Computed values

Task: estimate the DFT-r2SCAN result for fcc copper.
Answer: density of states at the Fermi level 0.284 states/eV per atom and mean Fermi speed 11.55 10⁵ m/s

Task: estimate the DFT-PBEsol result for HfZrCSe [R3m, no. 160] (-2.4% (0001) biaxial strain) (remark: doubtful: the smearing may have much effect on the result).
Answer: density of states at the Fermi level 0.324 states/eV per atom

Q: What does LAK give for IrTiSi2 [Pmn21]?
A: The density of states at the Fermi level is 0.509 states/eV per atom.

Q: What does PBE+D3(BJ) give for moncheite (platinum ditelluride)?
A: The density of states at the Fermi level is 0.453 states/eV per atom and the mean Fermi speed is 5.591 10⁵ m/s.